Relaxed structures from a DFT study of Cl substituting for Cu at the Σ5 (210)[001] symmetric tilt grain boundary in fcc Cu; one Cl atom per 0.14 nm² of boundary, pulled along its normal at 0 K with the lateral lattice held, 30-site bicrystal 3.6 Å across at its narrowest with boundaries 12 Å apart

They can include metastable forms, forms that only their symmetry keeps from distorting, and reference structures, such as a clean host or a free molecule. Many lattices were held, and may come from another functional. Learned potentials proposed many of the starting structures, and made any amorphous part.

A periodic cell (2 Cl and 28 Cu atoms), relaxed in RPBE with the lattice held, which leaves a compressive stress of 5.1 GPa along z:
30
Lattice="3.6801 0 0 -1.84 4.1144 0 0 0 26.9309" pbc="T T T"
Cu 1.844 0.495 0.742
Cu 1.844 2.978 1.485
Cu 0.004 1.307 2.26
Cu 0.003 3.753 3.047
Cu 1.844 2.091 3.86
Cu 0.005 0.437 4.656
Cu 0.005 2.887 5.437
Cu 1.847 1.207 6.247
Cu 1.846 3.656 7.027
Cu 0.007 2.002 7.824
Cu 1.848 0.34 8.636
Cu 1.846 2.785 9.423
Cu 0.007 1.115 10.197
Cu 0.007 3.598 10.942
Cl -0.033 1.926 12.574
Cu -0.007 3.598 14.206
Cu -0.007 1.114 14.95
Cu 1.833 2.785 15.725
Cu 1.834 0.339 16.511
Cu -0.007 2.001 17.324
Cu 1.832 3.655 18.12
Cu 1.832 1.205 18.9
Cu -0.01 2.886 19.711
Cu -0.01 0.436 20.491
Cu 1.829 2.091 21.288
Cu -0.01 3.753 22.1
Cu -0.01 1.307 22.887
Cu 1.83 2.978 23.661
Cu 1.83 0.494 24.406
Cl 1.864 2.165 26.039

A periodic cell (2 Cl and 28 Cu atoms), relaxed in RPBE with the lattice held, which leaves a compressive stress of 2.6 GPa along z:
30
Lattice="3.6801 0 0 -1.84 4.1144 0 0 0 27.6931" pbc="T T T"
Cu 1.834 0.468 0.851
Cu 1.833 2.936 1.6
Cu -0.006 1.274 2.386
Cu -0.007 3.726 3.172
Cu 1.834 2.069 4.004
Cu -0.006 0.422 4.808
Cu -0.006 2.882 5.595
Cu 1.836 1.209 6.422
Cu 1.836 3.669 7.209
Cu -0.003 2.022 8.013
Cu 1.837 0.365 8.845
Cu 1.837 2.816 9.631
Cu -0.004 1.155 10.417
Cu -0.004 3.622 11.166
Cl -0.011 2.123 12.932
Cu -0.003 3.624 14.695
Cu -0.002 1.157 15.444
Cu 1.838 2.818 16.23
Cu 1.838 0.367 17.016
Cu -0.002 2.024 17.848
Cu 1.838 3.671 18.652
Cu 1.838 1.211 19.439
Cu -0.004 2.884 20.266
Cu -0.004 0.424 21.053
Cu 1.836 2.071 21.856
Cu -0.005 3.728 22.689
Cu -0.004 1.277 23.475
Cu 1.835 2.938 24.261
Cu 1.836 0.47 25.01
Cl 1.843 1.964 26.777

A periodic cell (2 Cl and 28 Cu atoms), relaxed in RPBE with the lattice held, which leaves a compressive stress of 2.1 GPa along z:
30
Lattice="3.6801 0 0 -1.84 4.1144 0 0 0 28.4553" pbc="T T T"
Cu -0.01 4.012 0.964
Cu 1.83 2.366 1.725
Cu -0.01 0.7 2.525
Cu -0.011 3.158 3.302
Cu 1.83 1.506 4.138
Cu 1.83 3.975 4.948
Cu -0.009 2.325 5.735
Cu 1.833 0.656 6.565
Cu 1.833 3.119 7.363
Cu -0.006 1.479 8.155
Cu -0.006 3.926 8.993
Cu 1.834 2.267 9.816
Cu -0.006 0.635 10.544
Cu -0.007 3.122 11.334
Cl -0.023 2.605 13.537
Cu 1.837 0.091 15.191
Cu -0.003 1.736 15.953
Cu 1.837 3.402 16.751
Cu 1.837 0.944 17.529
Cu -0.004 2.596 18.366
Cu -0.004 0.128 19.175
Cu 1.835 1.778 19.962
Cu -0.006 3.448 20.792
Cu -0.007 0.985 21.589
Cu 1.833 2.625 22.382
Cu 1.832 0.179 23.219
Cu -0.007 1.837 24.043
Cu 1.832 3.47 24.77
Cu 1.833 0.984 25.561
Cl 1.846 1.499 27.766

A periodic cell (2 Cl and 28 Cu atoms), relaxed in RPBE with the lattice held, which leaves a tensile stress of 0.4 GPa along z:
30
Lattice="3.6801 0 0 -1.84 4.1144 0 0 0 29.2175" pbc="T T T"
Cu -0.016 3.997 1.05
Cu 1.824 2.35 1.846
Cu -0.016 0.696 2.632
Cu -0.016 3.163 3.42
Cu 1.825 1.513 4.281
Cu 1.825 3.993 5.095
Cu -0.015 2.354 5.892
Cu 1.827 0.695 6.741
Cu 1.828 3.17 7.547
Cu -0.012 1.539 8.347
Cu -0.011 3.989 9.209
Cu 1.829 2.35 10.037
Cu -0.011 0.722 10.757
Cu -0.013 3.211 11.603
Cl -0.008 2.82 13.844
Cu 1.834 0.101 15.657
Cu -0.006 1.749 16.455
Cu 1.834 3.402 17.241
Cu 1.835 0.934 18.029
Cu -0.006 2.585 18.89
Cu -0.007 0.105 19.703
Cu 1.833 1.744 20.501
Cu -0.009 3.404 21.349
Cu -0.01 0.929 22.155
Cu 1.83 2.561 22.955
Cu 1.83 0.111 23.818
Cu -0.011 1.748 24.645
Cu 1.829 3.377 25.365
Cu 1.831 0.889 26.211
Cl 1.83 1.279 28.453

A periodic cell (2 Cl and 28 Cu atoms), relaxed in RPBE with the lattice held, which leaves a tensile stress of 1.5 GPa along z:
30
Lattice="3.6801 0 0 -1.84 4.1144 0 0 0 29.9797" pbc="T T T"
Cu 1.833 0.365 1.166
Cu 1.832 2.852 2.036
Cu -0.007 1.22 2.761
Cu -0.008 3.7 3.581
Cu 1.833 2.037 4.455
Cu -0.007 0.408 5.261
Cu -0.006 2.887 6.068
Cu 1.836 1.232 6.924
Cu 1.837 3.711 7.731
Cu -0.003 2.082 8.537
Cu 1.838 0.42 9.411
Cu 1.838 2.902 10.231
Cu -0.002 1.27 10.956
Cu -0.003 3.757 11.827
Cl 0.009 3.12 13.991
Cu 0 3.746 16.158
Cu 0.001 1.258 17.029
Cu 1.841 2.89 17.753
Cu 1.841 0.409 18.574
Cu 0.001 2.073 19.448
Cu 1.84 3.702 20.253
Cu 1.84 1.222 21.061
Cu -0.002 2.878 21.917
Cu -0.003 0.399 22.724
Cu 1.837 2.028 23.53
Cu -0.004 3.69 24.404
Cu -0.004 1.209 25.223
Cu 1.836 2.842 25.949
Cu 1.837 0.356 26.818
Cl 1.825 1 28.98

A periodic cell (2 Cl and 28 Cu atoms), relaxed in RPBE with the lattice held, which leaves a tensile stress of 3.6 GPa along z:
30
Lattice="3.6801 0 0 -1.84 4.1144 0 0 0 30.7419" pbc="T T T"
Cu 1.833 0.325 1.238
Cu 1.831 2.813 2.156
Cu -0.01 1.184 2.87
Cu -0.009 3.681 3.703
Cu 1.831 2.021 4.593
Cu -0.008 0.396 5.406
Cu -0.008 2.88 6.222
Cu 1.834 1.231 7.092
Cu 1.834 3.714 7.909
Cu -0.005 2.09 8.722
Cu 1.835 0.432 9.611
Cu 1.836 2.929 10.445
Cu -0.004 1.299 11.159
Cu -0.006 3.788 12.078
Cl 0.009 3.572 14.343
Cu -0.009 3.787 16.608
Cu -0.008 1.299 17.527
Cu 1.833 2.928 18.242
Cu 1.833 0.432 19.075
Cu -0.008 2.091 19.965
Cu 1.832 3.717 20.778
Cu 1.831 1.233 21.595
Cu -0.011 2.881 22.465
Cu -0.012 0.397 23.28
Cu 1.828 2.022 24.095
Cu -0.013 3.682 24.984
Cu -0.013 1.185 25.818
Cu 1.827 2.814 26.532
Cu 1.827 0.325 27.452
Cl 1.815 0.554 29.716

A periodic cell (2 Cl and 28 Cu atoms), relaxed in RPBE with the lattice held, which leaves a tensile stress of 6.0 GPa along z:
30
Lattice="3.6801 0 0 -1.84 4.1144 0 0 0 31.5041" pbc="T T T"
Cu 1.829 0.299 1.264
Cu 1.829 2.79 2.256
Cu -0.011 1.158 2.961
Cu -0.011 3.668 3.805
Cu 1.83 2.012 4.723
Cu -0.01 0.39 5.547
Cu -0.009 2.879 6.377
Cu 1.832 1.236 7.267
Cu 1.833 3.725 8.097
Cu -0.007 2.103 8.922
Cu 1.834 0.446 9.839
Cu 1.834 2.957 10.683
Cu -0.006 1.325 11.388
Cu -0.007 3.815 12.381
Cl -0.005 3.78 14.7
Cu -0.008 3.822 17.016
Cu -0.007 1.332 18.008
Cu 1.833 2.964 18.713
Cu 1.833 0.454 19.557
Cu -0.008 2.11 20.475
Cu 1.832 3.732 21.3
Cu 1.831 1.244 22.129
Cu -0.01 2.886 23.019
Cu -0.011 0.397 23.849
Cu 1.829 2.019 24.674
Cu -0.012 3.675 25.591
Cu -0.012 1.165 26.436
Cu 1.828 2.797 27.14
Cu 1.829 0.307 28.134
Cl 1.824 0.343 30.452

A periodic cell (2 Cl and 28 Cu atoms), relaxed in RPBE with the lattice held, which leaves a tensile stress of 8.1 GPa along z:
30
Lattice="3.6801 0 0 -1.84 4.1144 0 0 0 32.2663" pbc="T T T"
Cu 1.832 0.292 1.283
Cu 1.83 2.784 2.351
Cu -0.01 1.145 3.05
Cu -0.01 3.666 3.906
Cu 1.831 2.012 4.849
Cu -0.009 0.39 5.687
Cu -0.008 2.882 6.533
Cu 1.833 1.243 7.442
Cu 1.833 3.734 8.287
Cu -0.006 2.112 9.125
Cu 1.834 0.458 10.068
Cu 1.835 2.978 10.923
Cu -0.006 1.34 11.624
Cu -0.006 3.831 12.692
Cl 0 3.807 15.053
Cu 0 3.827 17.414
Cu 0.002 1.335 18.482
Cu 1.842 2.973 19.183
Cu 1.842 0.454 20.037
Cu 0.001 2.107 20.98
Cu 1.84 3.729 21.819
Cu 1.84 1.238 22.664
Cu -0.002 2.875 23.573
Cu -0.002 0.384 24.417
Cu 1.837 2.007 25.257
Cu -0.003 3.66 26.2
Cu -0.003 1.141 27.053
Cu 1.837 2.779 27.755
Cu 1.837 0.288 28.823
Cl 1.829 0.318 31.188

A periodic cell (2 Cl and 28 Cu atoms), relaxed in RPBE with the lattice held, which leaves a tensile stress of 9.8 GPa along z:
30
Lattice="3.6801 0 0 -1.84 4.1144 0 0 0 33.0285" pbc="T T T"
Cu 1.829 0.286 1.309
Cu 1.83 2.779 2.451
Cu -0.011 1.134 3.148
Cu -0.011 3.659 4.02
Cu 1.83 2.008 4.98
Cu -0.009 0.385 5.834
Cu -0.008 2.877 6.696
Cu 1.833 1.242 7.618
Cu 1.833 3.734 8.48
Cu -0.006 2.11 9.334
Cu 1.835 0.46 10.295
Cu 1.836 2.984 11.166
Cu -0.005 1.34 11.864
Cu -0.005 3.834 13.005
Cl -0.004 3.811 15.414
Cu -0.007 3.831 17.824
Cu -0.007 1.341 18.965
Cu 1.834 2.985 19.662
Cu 1.833 0.461 20.535
Cu -0.008 2.111 21.494
Cu 1.831 3.734 22.348
Cu 1.831 1.242 23.21
Cu -0.01 2.877 24.133
Cu -0.011 0.384 24.995
Cu 1.828 2.007 25.848
Cu -0.013 3.657 26.808
Cu -0.014 1.133 27.681
Cu 1.827 2.778 28.378
Cu 1.828 0.285 29.519
Cl 1.828 0.304 31.93

A periodic cell (2 Cl and 28 Cu atoms), relaxed in RPBE with the lattice held, which leaves a tensile stress of 11.3 GPa along z:
30
Lattice="3.6801 0 0 -1.84 4.1144 0 0 0 33.7907" pbc="T T T"
Cu 1.829 0.29 1.329
Cu 1.83 2.785 2.549
Cu -0.011 1.134 3.247
Cu -0.011 3.66 4.136
Cu 1.831 2.01 5.107
Cu -0.009 0.385 5.977
Cu -0.008 2.876 6.855
Cu 1.833 1.241 7.788
Cu 1.833 3.733 8.666
Cu -0.006 2.108 9.537
Cu 1.836 0.459 10.506
Cu 1.838 2.985 11.399
Cu -0.002 1.334 12.095
Cu -0.004 3.828 13.313
Cl -0.003 3.817 15.753
Cu -0.012 3.835 18.231
Cu -0.015 1.345 19.44
Cu 1.825 2.997 20.138
Cu 1.824 0.471 21.031
Cu -0.017 2.119 22.001
Cu 1.822 3.744 22.871
Cu 1.822 1.251 23.749
Cu -0.02 2.886 24.681
Cu -0.02 0.394 25.56
Cu 1.819 2.018 26.429
Cu -0.023 3.665 27.398
Cu -0.024 1.14 28.294
Cu 1.816 2.791 28.99
Cu 1.818 0.302 30.192
Cl 1.819 0.31 32.706
